| crystal | space group | case | functional | distance of Fe's acceptor level from the nearer band edge [eV] |
|---|---|---|---|---|
| CuZnAl2GeSi2BN8 | P2 | point defect Fe_Al | derived from HSE06, and from the study of a defect (r2SCAN, against HSE06's band edges) | 1.42 |